Simulation summary

SiCN₂ (No. 31) / r2SCAN / effective mass of electrons: 0.59 m_0
ordered Mg₀.₅Zn₀.₅S₀.₇₅Te₀.₂₅ (No. 160), -0.75% biaxial strain in the (0001) plane / M05 / theoretical direct gap Eg,dir: 2.171 eV
Hf₂TiS₃Se₂Te (No. 8) / TM (remark: doubtful: it includes the strain energy of another functional's geometry) / E_form: -1.3 eV/atom
rock-salt GaN (Fm-3m) / HSE06 / theoretical direct gap Eg,dir: 4.223 eV [expt.: GaN (P63mc): band gap 3.39 eV (bulk)]
ordered LiTa₀.₅Nb₀.₅O₃ (No. 38), +0.5% biaxial strain in the (001) plane / AM05 / average volume per atom: 14 A^3/atom
CsK3Au2Bi2 (Pm) / AM05 / theoretical bandgap energy: 0.7 eV
ordered Hf₁.₅Zr₀.₅VN₃ (No. 187) / r2SCAN / average volume per atom: 11 A^3/atom
Ta2Cu (I4/mmm) / r2SCAN / density ρ: 14.76 g/cm^3 / average nearest-neighbor distance ⟨dNN⟩: 2.766 Å / cell parameter a: 2.766 Å / length of lattice vector c: 12.51 Å / average Cu-site bond length (12 nearest neighbors): 2.773 Å